First-principles data

According to PBEsol, a Na4InBr5(1 0 0) slab (I4/m) (19.2 Å film) has an ionization potential (IP) of 4.20 eV.
According to vdW-DF-cx, a (010) film of ScBiS2 (about 7 Å thick ({11-20} on the underlying hexagonal axes), with La for the outermost Sc) (remark: doubtful: the cells may differ in a second way, such as a distortion that only some of them made, so their differences needn't come from the stated change) has an ionization potential (IP) of 2.82 eV.
At the LDA level, a (100) film of CaAl2Te4 (about 12 Å thick (on the ordered crystal's own axes), with Se for the outermost Te) shows an ionization potential (IP) of 5.85 eV.
At the SCAN+rVV10 level, the (11-20) surface of Li2MgZnN2 (R3m) (3.5 Å film) shows an ionization potential (IP) of 3.28 eV.
According to SCAN, a scheelite-type RbO4I(0 0 1) slab (9.7 Å film) has an ionization potential (IP) of 8.10 eV.
At the WC level, a F atom occupying a Cl lattice site in a sheet of ZrSe2Cl2 (25% F) shows an ionization potential (IP) of 5.80 eV.
According to r2SCAN, a LiCeCu2P2(11-20) slab (P-3m1) (4.0 Å film) has an ionization potential (IP) of 3.27 eV.
According to r2SCAN+D4, the (010) surface of LuBiO4 (C2/c) (10.9 Å film) has an ionization potential (IP) of 7.41 eV.
According to HSEsol, a Sc5GaN6(0 1 0) slab (C2/m) (9.4 Å film) has an ionization potential (IP) of 4.09 eV.
According to revTPSS, a CaB2C2(1 0 0) slab (I4/mcm) (8.0 Å film) has an ionization potential (IP) of 5.01 eV.
In experiments on AgCl (Fm-3m), the ionisation energy is 7.55 eV (UPS). At the HISS level, an AgCl(1 1 0) slab (P4_2/mnm) (12.5 Å film) (remark: doubtful: the cells may differ in a second way, such as a distortion that only some of them made, so their differences needn't come from the stated change) shows an ionization potential (IP) of 7.75 eV.
At the PBEsol level, a SrTiF6(0 0 1) slab (Fm-3m) (12.8 Å film) shows an ionization potential (IP) of 8.94 eV.
At the SG4 level, a Pb2SnSSe2(11-20) slab (P-3m1) (4.2 Å film) shows an ionization potential (IP) of 4.45 eV.
According to BEEF-vdW, a slab cut parallel to the (001) plane of NaSbS2 (about 11 Å thick, with Ag for the outermost Na) has an ionization potential (IP) of 5.35 eV.
At the LDA level, an Y2CS(11-20) slab (P6_3/mmc) (7.3 Å film) shows an ionization potential (IP) of 3.59 eV.
According to EV93, a sheet of BiIn2SbTe6 (Pm) (2 layers) (remark: doubtful) has an ionization potential (IP) of 4.27 eV.
According to r2SCAN, a FrLiHgSe2(1 0 0) slab (I-4m2) (6.6 Å film) has an ionization potential (IP) of 4.55 eV.
At the MS1 level, a MgVO3(0 1 0) slab (Cmcm) (20.3 Å film) shows an ionization potential (IP) of 5.36 eV.
At the MS1 level, a slab cut parallel to the (001) plane of Lu2ZrO5 (about 11 Å thick (on the ordered crystal's own axes), with La for the outermost Lu) shows an ionization potential (IP) of 3.09 eV.
At the vdW-DF3-opt2 level, a two-dimensional crystal of ScSe2 (P-1) (1 layer) shows an ionization potential (IP) of 6.22 eV.
According to HSE06, a Ba2GaAsP(1 0 0) slab (Pmmn) (8.6 Å film) has an ionization potential (IP) of 4.05 eV.
At the MS1 level, a Mg2Zn3S3Te2(11-20) slab (R3m) (6.1 Å film) shows an ionization potential (IP) of 5.70 eV.
In the lab, BiSeI (Pnma) shows an ionisation energy of 6.3 eV (approximate, BiOI contamination on sample surface). At the rVV10 level, a two-dimensional crystal of BiSeI (P2_1/m) (3 layers) shows an ionization potential (IP) of 6.09 eV.
According to PBEsol, a Sn2Si5C(0 1 0) slab (Cm) (3.9 Å film) has an ionization potential (IP) of 4.70 eV.
At the r2SCAN level, the (10-10) surface of hexagonal Na3P (P63/mmc) (4.3 Å film) shows an ionization potential (IP) of 2.22 eV.
At the rVV10 level, a two-dimensional crystal of CoC4N2H4Cl2 (Cmmm) (2 layers) (remark: doubtful) shows an ionization potential (IP) of 4.62 eV.
At the PBEsol level, a perovskite SrHfS3(1 0 0) slab (14.1 Å film) shows an ionization potential (IP) of 6.09 eV.
At the WC level, a MgPbSnSe3(11-20) slab (P3m1) (4.1 Å film) shows an ionization potential (IP) of 5.09 eV.
At the r2SCAN+SOC level, a RbNaZnS2(1 0 0) slab (C2/c) (10.1 Å film) shows an ionization potential (IP) of 5.04 eV.
According to r2SCAN+D3(BJ), a two-dimensional crystal of TeO3 (C2/m) (1 layer) has an ionization potential (IP) of 9.63 eV.
According to HSE06, a NaBeSb(11-20) slab (P6_3/mmc) (8.3 Å film) has an ionization potential (IP) of 4.95 eV.
At the r2SCAN+D3(BJ) level, a two-dimensional crystal of 2H-MoSSe (2 layers) (remark: doubtful) shows an ionization potential (IP) of 6.03 eV.